Task: estimate the r²SCAN result for Ti8Nb(001) (I4/mmm, no. 139) (6.0-Å-thick slab).
Answer: density of states within about 0.2 eV of the Fermi level 1.911 states/eV per atom

Q: What does r²SCAN give for gadolinium ditelluride (GdTe2) (P4/nmm, no. 129) (remark: doubtful)?
A: The density of states within about 0.2 eV of the Fermi level is 0.181 states/eV per atom.

Task: estimate the HISS result for the (11-20) surface of Co3Al4 (R3m) (4.1 Å film).
Answer: density of states within about 0.2 eV of the Fermi level 0.252 states/eV per atom, spin polarisation near the Fermi level 13.60 % and largest spin moment on one atom 2.006 μB

Q: What does PBEsol give for the (110) surface of Ag3CuAl2 (P4mm) (4.3 Å film) (remark: doubtful)?
A: The density of states within about 0.2 eV of the Fermi level is 0.425 states/eV per atom.